| compound | space group | system | method | remark | result |
|---|---|---|---|---|---|
| CrMoN2 | P-3m1 | - | optB86b-vdW | doubtful | density of states within about 0.2 eV of the Fermi energy 0.684 states/eV per atom; Fermi velocity averaged over the Fermi surface 4.327 10⁵ m/s |
| TiReS4 | P-6m2 | cell parameters taken from WReS4 | DFT-r2SCAN | - | density of states within about 0.2 eV of the Fermi energy 0.542 states/eV per atom; DOS spin polarization near EF 63.05 %; highest spin magnetic moment among all atomic sites 0.628 μ_B |
| NbTi3Si2Ge2 | Pmmm | at 5 GPa | DFT-PBE | - | density of states within about 0.2 eV of the Fermi energy 0.588 states/eV per atom |
| YCl | R-3m | - | rev-vdW-DF2 | - | density of states within about 0.2 eV of the Fermi energy 1.646 states/eV per atom; Fermi velocity averaged over the Fermi surface 0.924 10⁵ m/s |
| Hf2Ti2CN3 | R3m | - | rVV10 | - | density of states within about 0.2 eV of the Fermi energy 0.367 states/eV per atom |
| TaNbSe8 | P422 | - | DFT-PBEsol | - | density of states within about 0.2 eV of the Fermi energy 0.260 states/eV per atom; modulus of rigidity (Hill average) 34.76 GPa; Young's modulus (Voigt–Reuss–Hill average) 85.49 GPa; second-order elastic constant C11 114.1 GPa; second-order elastic constant C12 27.75 GPa; second-order elastic constant C13 14.24 GPa |
| AlB2-type CaSi2 | - | - | revPBE | - | density of states within about 0.2 eV of the Fermi energy 0.539 states/eV per atom; Fermi velocity averaged over the Fermi surface 6.781 10⁵ m/s; ΔE relative to R-3m 87.95 meV/atom |
| PtNi3Al4 | Pm | +3% uniaxial strain along [010] | DFT-PBE | - | density of states within about 0.2 eV of the Fermi energy 0.378 states/eV per atom; strain-induced change in total energy 7.212 meV/atom; σ (uniaxial, tension positive) 5.715 GPa |